Calculated properties

Calculations on hexagonal MoTe₂(0001) deposited on MgO(100) with r2SCAN+rVV10 yield an ideal work of separation (W_sep) of 0.415 J/m^2, a shortest nearest-neighbour distance across the interface of 3.29 Å and an interfacial dipole of -0.0140 eV.
With r2SCAN+rVV10, we obtain for CaI₂(0001) deposited on Ca₄As₂O(101) an ideal work of separation (W_sep) of 0.410 J/m^2, a shortest nearest-neighbour distance across the interface of 2.87 Å and an interfacial dipole of 0.817 eV.
Calculations on cubic HfO₂(110) deposited on BeSe(110) with r2SCAN+rVV10 yield an ideal work of separation (W_sep) of 1.82 J/m^2, a shortest nearest-neighbour distance across the interface of 1.59 Å and an interfacial dipole of -2.21 eV.
Calculations on BaF₂(110) deposited on BaCeO₃(001) with r2SCAN+rVV10 yield an ideal work of separation (W_sep) of 0.816 J/m^2, a shortest nearest-neighbour distance across the interface of 2.41 Å and an interfacial dipole of 0.105 eV.
With r2SCAN+rVV10, we obtain for CoAl(110) in contact with Sr-terminated orthorhombic perovskite-type SrHfO₃(101) (remark: this method failed a lab check: a work of adhesion's change between two substrates) a separation work of 1.42 J/m^2, a W_adh (upper limit 2 × metal surface energy) of 1.42 J/m^2 and a contact angle of 118 °.
Calculations on SrF₂(111) deposited on Mg₂NF(001) with r2SCAN+rVV10 yield an ideal work of separation (W_sep) of 0.570 J/m^2, a shortest nearest-neighbour distance across the interface of 1.96 Å and an interfacial dipole of -0.378 eV.
Calculations on P-6m2 NbN(10-10) on Fm-3m LiH(100), fit 2 with r2SCAN+rVV10 (remark: this method failed a lab check: work of separation) yield an ideal work of separation (W_sep) of 0.370 J/m^2.
With r2SCAN+rVV10, we obtain for LiF(100) deposited on tetragonal BaTiO₃(100) an ideal work of separation (W_sep) of 1.38 J/m^2, a shortest nearest-neighbour distance across the interface of 2.09 Å and an interfacial dipole of -0.726 eV.